DFT results

formula	space group	lab value	method	result
Cu2 Dy3 La3 S14 Si2	P3, no. 143	-	r2SCAN+rVV10	density 5.06 g/cm^3; energy relative to the most stable decomposition products 16 meV/atom
SnGe2Si7	I-4m2	-	r2SCAN	density 3.49 g/cm^3; energy relative to the most stable decomposition products 51 meV/atom; cohesive energy 4.32 eV/atom
intermetallic Co3Ni2Pd	C2/m, no. 12	-	r2SCAN	density 9.70 g/cm^3; energy relative to the most stable decomposition products 68 meV/atom; cohesive energy 4.55 eV/atom; density of states at the Fermi level 0.83 per eV per atom
Si	C2/m, no. 12	Si (Fd-3m): cohesive energy = 108 kcal/mol (298 K); Si (diamond type, Fd-3m): density = 2.33 g/cm³	r2SCAN	density 2.29 g/cm^3; cohesive energy 4.56 eV/atom
LiTaO3	P-1	LiTaO3 (R3c): density = 7.4564 g/cm³ (single crystal)	r2SCAN	density 6.74 g/cm^3; cohesive energy 6.47 eV/atom
B2 F14 Sb1 Y1	C222_1, no. 20	-	r2SCAN	density 2.72 g/cm^3; energy relative to the most stable decomposition products 17 meV/atom; cohesive energy 4.88 eV/atom
Cd(SH)Br	P63mc	-	r2SCAN+rVV10	density 4.34 g/cm^3; energy relative to the most stable decomposition products 13 meV/atom; cohesive energy 2.70 eV/atom
B9 Si2 Ta9	Cmmm, no. 65	-	r2SCAN	density 12.76 g/cm^3; energy relative to the most stable decomposition products 69 meV/atom; cohesive energy 7.56 eV/atom; density of states at the Fermi level 0.20 per eV per atom